nitrogen substituting for oxygen in amorphous InGaZnO4 with a low density of 5.53 g/cm³, charge -1, as a nitride ion, with N bonded to Ga at 1.84 Å, Zn at 1.96 Å, Zn at 2.08 Å, In at 2.12 Å / r²SCAN (remark: a learned potential made the glass) / ω_max of the defect (harmonic, host fixed): 750 1/cm / Bader charge of that N: -1.56 e
amorphous Si3N4, surface groups: 4.3 NH2/nm² + 4.3 NH/nm², reaction RuO4 → RuO4* (in which the surface's Si-N bond parts) at a full inhibitor layer of benzenethiol (bound by PhSH + NH2* → C6H5S* + NH3; 3.4 per nm²), less one molecule per cell,, 1.16 nm² cell / rev-vdW-DF2//r²SCAN+rVV10 (remark: not checked against measurements; a higher saddle may lie on the way; from a constrained structure, not a true saddle; its edge-sharing tetrahedra may be unusually reactive; one patch of a glass that a learned potential made; the slab has a lower form) / transition-state energy referenced to the reactants at infinite separation: 2.21 eV / activation energy from the adsorbed state: 2.61 eV / shift of the transition-state energy by the inhibitor, inhibited less uninhibited surface, each at its best site: 1.88 eV
Ru(0001) (clean surface), Ru atom (bonded to 10 C) of intact adsorbed Ru(EtCp)2, coverage 0.99 per nm² / RPBE ΔSCF on r²SCAN+rVV10 geometries (remark: not checked against measurements; at best metastable, as a reacted form is lower; a charge-transfer final state, so the main line may lie higher; less sure for a transition metal in a compound) / core-level Ru 3d5/2 binding-energy shift (relative to Ru bonded to 10 C in gaseous Ru(EtCp)2, after adding the adsorbate-free surface's work function): -0.17 eV
bare W(110) slab, reaction C5H7O2* + H2 → Hacac + H* at a full inhibitor layer of acetylacetone (enol) (bound by Hacac → C5H7O2* + ½ H2; 2.7 per nm²), 1.48 nm² cell / rev-vdW-DF2//r²SCAN+rVV10 (remark: r2SCAN+rVV10 missed its lab check on layers' densities and losses) / activation energy from the adsorbed state: 0.57 eV / transition-state energy referenced to the reactants at infinite separation: 0.52 eV / largest barrier from any local minimum along the path: 1.58 eV / reaction energy with the products still adsorbed, referenced to the separated reactants: -0.16 eV / reaction energy to the fully separated products, referenced to the separated reactants: 2.05 eV / reaction energy for desorption of the gaseous product: 2.21 eV
CaF2-type cobalt disilicide, (B_Si + Va_Si) complex, in the lowest form on its migration path / GGA-PBEsol (remark: a rival form or path lies close; not checked against measurements) / lowest principal value of the force dipole tensor (positive when it dilates the crystal): -24.6 eV / intermediate eigenvalue of the elastic dipole tensor (positive for lattice expansion): -16.2 eV / highest principal component of the elastic dipole tensor, P_max (positive for expansion of the host): -6.9 eV
H2/Rh(111), clean surface, coverage 1.01 per nm², intact / r²SCAN+rVV10 (remark: partly dissociated, with a bond stretched by over 18%; at best metastable, as a reacted form is lower in r2SCAN+rVV10) / distortion energy of the surface on adsorption: 0.11 eV / adsorbate deformation energy: 0.71 eV / E_int between the deformed adsorbate and surface: -1.46 eV / nonlocal vdW term of the adsorption energy: -0.08 eV / change in zero-point energy upon adsorption: 0.06 eV / top harmonic vibrational wavenumber of the adsorbate: 2140 1/cm
SiO2, recoiling O atom, α-quartz structure, bonded to 2 Si, 180-atom cell at 0 K, kicked about 3° off the line of one of its bonds, away from that neighbour, 43° from pointing at a bonded neighbour, 109° from the c axis, on a line that passes 1.1 Å from the Si atom 1.2 Å ahead / r²SCAN molecular dynamics / max. PKA displacement (E_PKA = 11.9 eV): 1.43 angstrom / max. PKA displacement (E_PKA = 14.3 eV): 1.75 angstrom / max. PKA displacement (E_PKA = 17.2 eV): 2.29 angstrom / max. PKA displacement (E_PKA = 18.8 eV): 2.73 angstrom / max. PKA displacement (E_PKA = 20.6 eV): 4.24 angstrom
Si(100)-(2×1):H (one H on each dimer atom) with 0.8 H per nm² replaced by I, 1.18 nm² cell / r²SCAN+rVV10 (remark: this method missed its lab check on level shifts) / shift of the vacuum level from the unmodified surface, relative to the potential deep in the slab: 0.19 eV
amorphous HfO2 surface bearing 6.7 OH groups per nm², trichloro(cyclopentadienyl)hafnium adsorbed on a full inhibitor layer of (dimethylamino)trimethylsilane (bound by SiMe3(NMe2) + H* → SiC3H9* + C2H7N; 2.5 per nm²), less one molecule per cell,, 1.19 nm² cell, gas at 10 Pa / transition-state theory on rev-vdW-DF2//r²SCAN+rVV10 (remark: not checked against measurements; one patch of a glass that a learned potential made; with estimated vibrations) / log10 of the equilibrium fractional coverage by the intact molecule at 250 °C, ignoring reactions: -6.4
clean (101) facet of anatase-phase TiO2, ordered monolayer of the thiol C2H6S (R-SH → RS* + H*, R = ethyl, H* on a surface anion), 5.17 molecules per nm², 2 per cell / rev-vdW-DF2 (remark: not checked against measurements; protons moved, so the layer isn't quite the equation's product) / SAM formation energy per molecule vs the unfunctionalized surface and gas-phase precursor (negative if exothermic): -0.85 eV / area-normalized reaction energy with respect to the uncoated substrate and the vapor (negative values favorable): -4.4 eV/nm²
zirconium trialuminide (space group I4/mmm, #139), Ru_Zr, D023 structure / r²SCAN + defect scattering theory (remark: not checked against measurements) / direction-averaged residual resistivity per atomic percent in the dilute limit: 62.3 μΩ cm per at.% / dilute-limit defect resistivity per at.% for current along a: 45.1 μΩ cm per at.% / Δρ0,c per at.% in the dilute limit: 96.8 μΩ cm per at.%
gaseous bis(ethylcyclopentadienyl)ruthenium (Ru(EtCp)2), C atom (bonded to H, 2 C and Ru; the lower in binding energy of 2 such; one of 4 alike), isolated molecule / r²SCAN on r²SCAN+rVV10 geometries / ground-state Bader charge of C: -0.08 e / Bader charge on C in the core-hole state, including the charge of the hole: -1.23 e